Computed values

## ZnGaAsO (#29)
DFT (r2SCAN) results
remark: without LO-TO splitting
highest-frequency Γ mode without LO–TO splitting: 486 cm-1

## Sb6S3Se2Te4 (Cm), at 1.5 GPa
rVV10 results
remark: without LO-TO splitting
highest-frequency Γ mode without LO–TO splitting: 233 cm-1